Computed values

r2SCAN predicts that Va$_\text{O}^{0}$ in KBa$_4$Bi$_3$O (I4/mcm) (calculated in a cell of 36 atoms) has a calculated largest E$_g$ near the Fermi energy of 0.353 eV and a calculated gap between the highest occupied and lowest unoccupied levels of 0.000 eV.

r2SCAN gives a neutral Nb vacancy (site 1 of 2) in HfNb2TiO8 (Pm) (24-atom cell, from the pure elements) a defect formation enthalpy ΔH$_f$ of 6.4 eV.